Calculated properties

At the ωB97X-D3(BJ) level, the product complex of the gas-phase ligand exchange NbH2F3 + SiH4 → NbH3F2 + SiH3F (singlet) shows a Nb-F bond length (bond that breaks during the reaction) of 2.44 Å, a Nb-F MBO (bond broken on reaction) of 0.12, a Si-H bond length (bond that breaks during the reaction) of 2.89 Å, a Si-H MBO (bond broken on reaction) of 0.00, a r(Nb–H) for the bond made in the reaction of 1.74 Å and a Mayer bond order of the Nb–H bond formed in the reaction of 0.96.
At the ωB97X-D3(BJ) level, the complex of Nb(CH3)2F3 with Al(CH3)2F formed when Nb(CH3)F4 and Al(CH3)3 exchange ligands in the gas phase (calculated as a singlet) shows a Nb-F bond length (bond that breaks during the reaction) of 2.21 Å, a Nb-F MBO (bond broken on reaction) of 0.33, an Al-C bond length (bond that breaks during the reaction) of 3.65 Å, an Al-C MBO (bond broken on reaction) of 0.00, a r(Nb–C) for the bond made in the reaction of 2.13 Å and a Mayer bond order of the Nb–C bond formed in the reaction of 1.18.